Formula	Symmetry	System	Functional	Remark	Result
β-ZrF4(100)	-	ligand transfer F* + CCl4 → Cl* + CFCl3, which hands Cl to a top Zr atom (originally bonded to 6 F), 1.54 nm² cell	ωB97M-V//r2SCAN+rVV10	r2SCAN+rVV10 missed its lab check on barriers; this method's largest rise lies between other states	intrinsic activation energy (relative to the adsorbed reactant) 0.63 eV; transition-state energy relative to the separated reactants 0.09 eV; energy barrier of the back reaction from an intermediate 0.31 eV; Ea,overall (largest rise from any state to a later one, incl. desorption) 0.73 eV
amorphous InGaZnO4	-	O atom (bonded to 1 In, 1 Ga and 1 Zn; to 3 In, 1 Ga and 1 Zn without the defect; 2.39 Å from the defect) at an O vacancy (charge +2; the missing O was bonded to 2 In and 1 Zn; nearest metals Zn at 2.1 Å, In at 2.2 Å, In at 2.4 Å, Ga at 3.1 Å and Ga at 3.4 Å)	DFT (r2SCAN)	not checked against measurements; a learned potential made the glass; without the cell's charged background, about 0.2 eV higher per unit of positive charge; with the core hole its sign may differ	O 1s binding energy shift in the initial-state approximation, relative to the O mean in the pristine film 0.75 eV; initial-state O 1s core-level binding energy shift relative to the same atom in the defect-free structure 0.65 eV
single SnSe sheet adopting the SnS crystal structure	-	+4% uniaxial zigzag strain, no in-plane Poisson relaxation, optimization started from the polar phase	DFT (r2SCAN)	not checked against measurements	armchair 2D stress σac (positive = tensile) 0.61 N/m; zigzag 2D stress σ_zig (positive = tensile) 1.36 N/m
gas-phase reaction SiH2(NEt2)2 + H2O → SiH2(NEt2)(OH) + HNEt2	-	-	ωB97M(2)//PBE0-D3(BJ)	not checked against measurements; the barrier from the reactants' complex may be much higher	enthalpy of activation, ΔH‡, at T = 298 K for a single step, with separated reactants as the zero of enthalpy 62.1 kJ mol⁻¹
alpha-quartz silicon dioxide	P3₂21	vacancy on the O sublattice adjacent to Ge on the Si site, charge -1, spin 1/2, about C1 symmetry, nucleus: O with 2 Si at 1.60 to 1.66 Å, 3.45 Å from the atom with the most spin	r2SCAN on HSE06 geometries	a lower, rearranged state exists; in a test radical the isotropic part was over 25% off the all-electron value	isotropic hyperfine parameter a for ¹⁷O -32.8 MHz; ¹⁷O axial hyperfine parameter b with A∥ = a + 2b -2.01 MHz
hydroxylated monoclinic HfO2(001), with 7.6 bridging OH per nm²	-	Cl atom (in ClMoO2; bonded to Mo; accepting an H bond from O) of the adsorbed product of the step O-H* + MoO2Cl2 → O-MoO2Cl* + HCl, coverage 0.95 per nm²	PBEsol ΔSCF on r2SCAN+rVV10 geometries	not checked against measurements; the product may have lower forms	Cl 2p3/2 XPS chemical shift referenced to the Cl atom bonded to Mo in the free MoO₂Cl₂ molecule -2.88 eV
gaseous Si(OMe)2	-	name: dimethoxosilicon	ωB97M-V//ωB97X-D3(BJ)	-	change in cation energy upon geometry optimization from the neutral structure -0.64 eV
single Ru adatom at an Mg-decorated B step of Ru(0001) (triangular microfacet, Mg in every third edge site)	-	-	r2SCAN+rVV10	this method missed its lab check on metal adatoms; the adatom is metastable, as it's lower once it enters or rearranges the surface; the program warned about an electronic state; functionals disagree on its spin; the slab's magnetism may be an artefact; the added element's arrangement is assumed	adsorption energy at the step foot, relative to the free atom (negative = bound) -5.846 eV
Al(Me-amd)I2 surface species on Al/Sc-terminated Al₃Sc(111)	-	Me-amd: N,N'-dimethylacetamidinate	rev-vdW-DF2	an adsorbate has partly split; some starts fell apart, so it may be short-lived	d_max(C-N) within the adsorbate 1.47 Å; Al–C bond length in the adsorbate 2.41 Å; r(C–C) within the adsorbate 1.49 Å; d_max(Al-I) within the adsorbate 3.16 Å
bare Mo(110)	-	reaction triazole → C2H3N3* (with its ring open; triazole = 1,2,4-triazole), 1.12 nm² cell	r2SCAN+rVV10	not checked against measurements	reaction energy with the products still adsorbed and the surface annealed, referenced to the separated reactants -4.49 eV
amorphous In-Ga-Zn oxide (In:Ga:Zn = 1:3:2)	-	O atom (neighbours Ga at 1.84 Å (which has 4 O), Ga at 1.88 Å (4 O), Zn at 1.96 Å (5 O); H at 2.25 Å; 2.25 Å from the defect) at interstitial H (charge 0; as H on metal; nearest metals Zn at 1.6 Å, In at 2.2 Å, Ga at 2.5 Å, Ga at 3.1 Å and Ga at 3.2 Å)	HSE06 on r2SCAN geometries	a learned potential made the glass; the structure isn't a minimum in HSE06; this form is never the stable one in HSE06	site-projected s spin magnetisation (PAW sphere) 0.002 electrons; α minus β p-electron population in the atom's PAW sphere 0.169 electrons
silicon	-	Mn interstitial defect, spin state with total moment 4 μB for defect charge +1 and 3 μB for defect charge 0	HSE06 + one-dimensional multiphonon theory	the carrier changes its orbital on the way; from an extrapolated curve; near or past the s-wave limit, so it only shows fast capture; such values missed their lab check badly, and real capture can be far faster	electron capture cross-section σn at 300 K via direct multiphonon emission, defect charge q = +1 before capture 1.8e-13 cm²; electron capture cross-section σn at 150 K via direct multiphonon emission, defect charge q = +1 before capture 1.9e-13 cm²; electron capture cross-section σn at 450 K via direct multiphonon emission, defect charge q = +1 before capture 1.6e-13 cm²; electron capture coefficient Cn at 300 K by direct multiphonon capture, initial charge state +1 3.6e-06 cm³/s; local Arrhenius activation energy of the electron-capture cross-section σn at about 300 K, trap charge +1 before capture 0.00 eV